Calculated properties

Q: What does r2SCAN+rVV10 give for the band of the Si-H stretch of SiH bonded to two Cl and Si (one mode per cell) at the reacting site after the step SiH2Cl2(g) → SiHCl2* + H* (at the two atoms of one dimer (bare Si and bare Si)) on Si(001)-2×1 surface without adsorbates (cell covering 2.4 square nanometres) (remark: the product may have lower forms)?
A: The mean internuclear distance r of the bonds taking part in the stretch is 1.482 angstrom and the Cartesian force constant of the bonded pair projected onto the bond axis is 16.9 eV/Å².

Task: estimate the PBEsol result for the band of the O-H stretch of OH bonded to Si (2 modes per cell) at the reacting site before the step O-H* + Si(nPr)Cl3 → O-SiCl3* + C3H8 on α-cristobalite SiO2(101) with 4.9 single silanols per nm² (1.6 nm² cell).
Answer: mean internuclear distance r of the bonds taking part in the stretch 0.979 angstrom